Crystal	Case	Method	Ruthenium-carbon distance in the activated complex (bond being broken) [angstrom]	Modulus of the imaginary harmonic frequency of the transition structure on a rigid slab [cm-1]	net Bader charge of the adsorbate at the transition state [e]	E_ZPE(TS) − E_ZPE(IS) [eV]
reaction Ru(CH2CHCH2)(CH2CHCH)(cod)* → Ru(CH2CHCH2)(cod)* + CH2CHCH* on Ru(0001)	cod: 1,5-cyclooctadiene	rev-vdW-DF2	2.96	32	-0.86	-0.01